Simulation summary

* W2Re2TeSSe6 (Pm): r2SCAN+rVV10 (remark: doubtful: the cell and its end members may not have kept one structure) enthalpy of mixing ΔH$_{mix}$ from the Pmn21 end members WReSSe$_3$ and WReTeSe$_3$ 3.091 meV atom⁻¹